Simulation summary

Cu17Ag23 [P1]
functional: DFT-r2SCAN
mass density: 9.92 g cm⁻³
decomposition energy (negative if stable): 111 meV atom⁻¹
cohesive energy E_c: 3.19 eV atom⁻¹
electronic density of states at the Fermi level N(E_F): 0.26 per eV per atom

Ag₂GeSe₂S [Cmc2₁]
functional: DFT-HSE06
calculated minimum direct band gap: 1.35 eV

K2HgSnTe4 [I-42m], (100) surface
functional: r2SCAN+rVV10
ionization potential: 5.51 eV

intermetallic Sc₂CoAgSn₂ [P3m1], (0001) surface plane
functional: r2SCAN+rVV10
surface energy per unit area: 1.48 J/m²